Formula & Space group & System & Method & Ionization energy [eV] \\
\hline
GaP & - & (11-20) film, about 8 Å thick & PBE & 5.5 \\
Pb2SSe & R-3m & (11-20) surface, 8.6 Å film & PBE & 4.7 \\
La2IrAgSb2 & R3m & (11-20) surface, 7.1 Å film & PBE & 3.6 \\
ordered Mg0.2Zn0.8S & #82 & (100)-oriented surface, 8.6 Å thick & PBE & 6.0 \\